formula & space group & system & theory & remark & result \\
\hline
hexagonal germanium dioxide & - & hafnium-phosphorus pair (Hf_{Ge}–P_{Ge}), charge +1, atom: Hf with 4 O at 1.92 to 2.01 Å, part of the defect & PBEsol ΔSCF on r2SCAN geometries & such values missed their lab check, which had only other elements; the frozen core may make Hf's shifts 10 to 20% too large & Hf 4f XPS chemical shift vs. Hf on the Ge site (q = 0) 0.98 eV \\
monolayer MoS2 capped with amorphous HfO2 & - & Hf atom (bonded to 5 O at 2.00 to 2.29 Å and 1 Hf at 3.79 Å; 2.0 Å from the defect's centre; 5.5 Å into the amorphous HfO2 from the interface) at an O vacancy (charge 0; 4.2 Å into the amorphous HfO2 from the interface) in a stack & r2SCAN ΔSCF on HSE06+D3(BJ) geometries & atoms' shifts narrowly missed their lab check; one small model of the interface; the frozen core made Hf's shifts 21% too large in test molecules & Hf 4f core-level shift (CLS) referenced to the same atom in the defect-free cell -0.48 eV \\
bilayer of a-HfO2 on top of a-In3GaZn2O8 & - & Hf atom (bonded to 6 O at 2.04 to 2.20 Å; 2.4 Å from the defect's centre; 1.3 Å into the amorphous HfO2 from the interface) at an O vacancy (charge 0; 0.7 Å into the amorphous In3GaZn2O8 from the interface) in a stack & PBEsol ΔSCF on HSE06 geometries & atoms' shifts narrowly missed their lab check; one small model of the interface; the frozen core made Hf's shifts 21% too large in test molecules & Hf 4f core-level shift (CLS) referenced to the same atom in the defect-free cell -0.06 eV; initial-state term of ΔE_B(Hf 4f) relative to the same atom in the defect-free model 0.04 eV; final-state contribution to the Hf 4f core-level shift relative to the same atom without the defect -0.10 eV \\
HfO2/SiO2 on Si(001) & - & Hf atom (bonded to 6 O at 1.92 to 2.24 Å; 2.4 Å from the defect's centre; 2.3 Å into the amorphous HfO2 from the SiO2/HfO2 interface nearest the channel's upper face) at an O vacancy (charge +2; 1.1 Å into the amorphous HfO2 from the SiO2/HfO2 interface nearest the channel's upper face) in a stack & r2SCAN ΔSCF on HSE06 geometries & atoms' shifts narrowly missed their lab check; one small model of the interface; includes a wider rearrangement of the stack; without the defect, a final state kept from drawing electrons into an empty level; a final state kept from drawing electrons into an empty level; the frozen core made Hf's shifts 21% too large in test molecules & Hf 4f core-level shift (CLS) referenced to the same atom in the defect-free cell 0.44 eV \\
monoclinic-phase HfO2(010) between two Pt(111) electrodes & - & Hf atom (bonded to 4 O at 1.97 to 2.08 Å, 1 Pt at 2.67 Å and 1 N at 2.74 Å; bonded to the added N; 2.5 Å into the monoclinic HfO2(010) from the electrode's outer plane) at interstitial N (1.2 Å outside the electrode's outer plane) in a stack & r2SCAN ΔSCF & atoms' shifts narrowly missed their lab check; one small model of the interface; the frozen core made Hf's shifts 21% too large in test molecules & Hf 4f core-level shift (CLS) referenced to the same atom in the defect-free cell 0.31 eV \\
o-Hf0.5Zr0.5O2(100)/a-SiO2 heterostructure & - & Hf atom (bonded to 6 O at 1.94 to 2.54 Å and 1 H at 2.10 Å; bonded to the added H; 1.3 Å into the orthorhombic Hf0.5Zr0.5O2 from the interface) at an O vacancy with added H (charge -1; 0.3 Å into the amorphous SiO2 from the interface) in a stack & r2SCAN ΔSCF on HSE06 geometries & atoms' shifts narrowly missed their lab check; one small model of the interface; the alloy is an ordered stand-in; atoms move off their sites; the frozen core made Hf's shifts 21% too large in test molecules & Hf 4f core-level shift (CLS) referenced to the same atom in the defect-free cell -0.65 eV \\
m-phase HfO2(001) on an amorphous SiO2 layer & - & Hf atom (bonded to 6 O at 2.02 to 2.81 Å; 3.1 Å from the defect's centre; 1.1 Å into the monoclinic HfO2 from the interface) at an O vacancy (charge -2; 3.4 Å into the monoclinic HfO2 from the interface) in a stack & HSE06 ΔSCF & atoms' shifts narrowly missed their lab check; one small model of the interface; the frozen core made Hf's shifts 21% too large in test molecules & Hf 4f core-level shift (CLS) referenced to the same atom in the defect-free cell -1.43 eV \\
monoclinic hafnium oxide & - & calcium-vacancy pair (Ca_{Hf}–V_{O}), charge -2, on the O site with 3 Hf at 2.04 to 2.14 Å, atom: Hf with 6 O at 2.06 to 2.40 Å, 1.9 Å from the defect & HSE06 ΔSCF on r2SCAN geometries & such values missed their lab check, which had only other elements; the frozen core may make Hf's shifts 10 to 20% too large & change in hafnium 4f binding energy from its perfect-crystal value -1.12 eV \\
HZO & Pc & carbon-lanthanum pair (C_{O}–La_{Hf}), polar orthorhombic phase, Hf and Zr in alternate (001) planes, charge -1, on the O site with 2 Hf at 2.12 to 2.24 Å and 2 Zr at 2.15 to 2.26 Å, atom: Hf with 6 O at 2.02 to 2.26 Å and 1 C at 2.13 Å, 2.1 Å from the defect & PBEsol ΔSCF on r2SCAN geometries & such values missed their lab check, which had only other elements; the frozen core may make Hf's shifts 10 to 20% too large & change in hafnium 4f binding energy from its perfect-crystal value -0.89 eV \\
bilayer of a-HfO2 on top of a-In2O3 & - & Hf atom (bonded to 5 O at 2.03 to 2.37 Å and 1 N at 2.12 Å; bonded to the added N; 0.5 Å into the amorphous HfO2 from the interface) at an O vacancy with added N (charge -1; at the interface) in a stack & HSE06 ΔSCF & atoms' shifts narrowly missed their lab check; one small model of the interface; the frozen core made Hf's shifts 21% too large in test molecules & hafnium 4f binding energy minus its average over the interior of the amorphous HfO2 lacking the defect -0.75 eV \\